Simulation summary

Formula & Case & Functional & Remark & Initial-state Ga 1s binding-energy shift (relative to its element's mean in the defect-free film) [eV] & Initial-state Ga 1s binding-energy shift (relative to the same atom without the defect) [eV] \\
\hline
amorphous Ga-Zn-O with Ga:Zn = 2:1 & Ga atom (bonded to 4 O; 3.82 Å from the defect) at an O vacancy (charge +2; the missing O was bonded to 3 Ga; nearest metals Ga at 1.7 Å, Ga at 1.9 Å, Ga at 2.5 Å, Ga at 3.3 Å and Zn at 3.3 Å) & DFT (r2SCAN) & not checked against measurements; a learned potential made the glass; includes a lasting rearrangement of the glass; without the cell's charged background, about 0.2 eV higher per unit of positive charge; with the core hole its sign may differ & -0.20 & 0.02 \\